| Crystal | Symmetry | System | experiment | Method | Result |
|---|---|---|---|---|---|
| GeSi7 | R3 | As substituting for Si (site 1 of 3), under -1.5% of biaxial strain in the (0001) plane ({111} on the underlying cubic axes), 1 in 28 | - | DFT (PBE) | ΔE<sub>sub</sub> 0.20 eV |
| Al<sub>2</sub>Ga<sub>3</sub>N<sub>6</sub>Sc | Cm | - | - | DFT (r2SCAN) | calculated max. energy gap near E<sub>F</sub> 3.217 eV; calculated energy of the lowest unoccupied state relative to the highest occupied state 3.217 eV |
| Na3As-type trirubidium antimonide | - | - | a = 6.283, c = 11.18 Å (Na3As type); Rb3Sb (cubic): density = 3.64 g/cm³ (X-ray density) | DFT (PBEsol) | lattice parameter along the a axis 6.286 Å; lattice parameter c 11.12 Å; ρ 3.301 g/cm^3; ⟨d<sub>NN</sub>⟩ 3.660 Å; minimum distance between any two atoms 3.629 Å |
| Ba<sub>4</sub>O<sub>8</sub>PbSn | Cmmm | - | - | DFT (PBEsol) | calculated VBM–CBM gap 1.83 eV |
| AgLiO<sub>6</sub>Ta<sub>2</sub> | R3 | neutral point defect Va<sub>Ag</sub>, supercell of 40 atoms | - | DFT (PBEsol) | net magnetic moment of the simulation cell (spin only) 1.001 μB; maximum local spin moment 0.159 μB |
| HfPtS<sub>4</sub> | P2/m | sheet, 2-layer | - | PBE+D3(BJ) | ionization energy 6.10 eV |
| Al<sub>2</sub>InN<sub>4</sub>Sc(110) | Imma | d<sub>slab</sub> = 6.5 Å | - | DFT (PBEsol) | ionization energy 4.34 eV |
| NbO<sub>5</sub>Ta | P1 | - | - | DFT (PBEsol) | ΔH<sub>f</sub> -2.75 eV atom⁻¹ |
| delafossite silver indium oxide | R-3m | point defect Pb<sub>Ag</sub>, on 1 of 7 sublattice sites | - | PET-MAD-S 1.6 (machine-learned potential) | ΔE<sub>sub</sub> -0.37 eV |
| antimony(III) sulfide | P-3m1 | sheet, thickness 1 layer | - | DFT-LDA | ionization energy 5.96 eV |
| NbReSi | P31m | neutral point defect Va<sub>Si</sub> (6-fold site), supercell of 27 atoms | - | rev-vdW-DF2 | density of electronic states g(E) within roughly 0.4 eV on either side of the Fermi level 0.395 states/eV per atom |
| SSeZn<sub>2</sub>(11-20) | R3m | d<sub>slab</sub> = 4.0 Å | - | HSE06@PBE | calculated VBM–CBM gap 3.65 eV |